Simulation summary

With DFT (PBE), we obtain for tetragonal SrSnO3 a min. optical phonon freq. at Γ (imag. as negative) of -90.86 cm-1, a direction-averaged optical dielectric constant of 4.520 and a directionally averaged long-wavelength refractive index of 2.126.